Computed values

With HSE06@PBE, we obtain for BaZnPF (No. 129) a computed smallest direct gap of 1.189 eV.

With rev-vdW-DF2, we obtain for ordered W0.25Mo0.75Te2 (No. 25) ((010) in-plane biaxial strain of -2%) an E_strained − E_unstrained of 9.815 meV/atom and an avg. in-plane stress (+ = tension) of -3.166 GPa.

Calculations on In2GeSiO7 (No. 12) (C2/m site ordering, fraction of unlike pairs = 0%) with revPBE yield an enthalpy of formation of -1.8 eV/atom.

Calculations on ordered Ga0.5Al0.5P0.5As0.5 (No. 25) (+1% (001) biaxial strain, out-of-plane dimension fixed) with HSE03 yield a computed band gap of 1.9 eV.

Calculations on TiNbC2 (P4/mmm) with GGA-PBEsol yield an incompressibility of 296 GPa.

With PET-OMat-S (machine-learned potential), we obtain for a sheet of ZrSSe (-1.5% biaxial strain in its plane) an E_strained − E_unstrained of 4.658 meV/atom and a mean in-plane stress (σxx + σyy)/2 (negative in compression) of -1.280 N/m.

Calculations on AgCu7O4 (No. 166) (-4.5% uniaxial strain parallel to [1-100]) with GGA-PBE yield a unit cell dimension a of 5.947 Å, a lattice parameter c of 16.04 Å, a mass per unit volume of 6.090 g/cm^3, a ⟨dNN⟩ of 1.888 Å, a minimum first-shell distance around O of 1.832 Å and a distance from O to its farthest first-shell neighbor of 1.921 Å.

Calculations on La2PdCuSb4 (No. 115) with PET-MAD-S 1.6 (machine-learned potential) yield an enthalpy of formation of -0.9 eV/atom.

With GGA-PBEsol, we obtain for ordered Mg0.375Zn0.625O (No. 8) ((100) in-plane biaxial strain of -1.5%) an atomic volume of 12 A^3/atom.

With HSE06@PBE, we obtain for ordered CdGe0.5Si0.5O3 (No. 146) a computed band gap of 3.7 eV.

With r²SCAN, we obtain for BaSrHfNbO6 (No. 216) a unit cell dimension a of 8.204 Å, a mass per unit volume of 7.124 g/cm^3 and a ⟨dNN⟩ of 2.208 Å.

With GGA-PBEsol, we obtain for ZnSiO3 (Cm) an electron band mass of 0.31 mₑ.

With GGA-PBEsol, we obtain for Ni5CoSn2 (Amm2) (at 5 GPa) a unit cell dimension a of 4.145 Å, a length of lattice vector b of 5.174 Å, a lattice parameter c of 9.031 Å, a mass per unit volume of 10.11 g/cm^3, a ⟨dNN⟩ of 2.500 Å and a Co-site bond length averaged over the 12 nearest neighbours of 2.570 Å.

With GGA-PBE, we obtain for NbNi3 (No. 59) ((001) in-plane biaxial strain of -1%) a D(E) averaged from about 0.2 eV below to about 0.2 eV above EF of 0.655 states/eV per atom, an E_strained − E_unstrained of 2.982 meV/atom and an avg. in-plane stress (+ = tension) of -3.596 GPa.

Measurements on unstrained TiO2 (anatase, I41/amd) find an electronic permittivity of 6.25 (at 600 nm), a refractive index of 2.52 and a size of the birefringence of 0.073 (at 589 nm). With GGA-PBEsol, we obtain for anatase TiO2 (No. 141) ((001) in-plane biaxial strain of -2%) a lowest optical phonon frequency at Γ (imaginary shown as negative) of 144.1 cm^-1, an orientationally averaged electronic relative permittivity εr,∞ of 6.622, an isotropically averaged refractive index n(λ → ∞) of 2.573 and an optical anisotropy Δn (ne − no) of -0.127.

Calculations on ordered MgGe0.5Si0.5N2 (No. 7) (+1.6% uniaxial strain parallel to [100]) with GGA-PBEsol yield a mh* (harmonic average over directions) of 1.596 mₑ, an E_strained − E_unstrained of 2.267 meV/atom and a uniaxial stress (tension positive) of 4.162 GPa.